Calculated properties

monoanion [Zn(NO$_3$)$_3$(H$_2$O)$_3$]⁻ in water solution, octahedral, singlet, ligand bound by 3 O; ligand, in any protonation state: nitrate / ωB97M-V/SMD//B3LYP-D4 with no outer waters / intrinsic atomic orbital charge on Zn 1.56 e / mean intrinsic atomic orbital charge per NO3 ligand -0.86 e / mean intrinsic atomic orbital charge per water ligand 0.01 e / intrinsic atomic orbital charge on the most positive H 0.431 e